DFT-PBE gives the (110) surface of Lu3In5 in Cmcm a surface energy per unit area of 0.83 J m-2.
DFT-r2SCAN predicts that RaPdZn(11-20) in P-6m2, hexagonal has a surface energy per unit area of 0.63 J m-2.